DFT results

Task: estimate the r²SCAN result for Co6 Fe3 Ni2 Pd4 (Cm) (Cm ordering, 33% unlike pairs).
Answer: magnetic moment per atom 1.49 μB per atom

Q: What does r²SCAN give for MgCu2-type PuNi2?
A: The magnetic moment per atom is 1.71 μB per atom.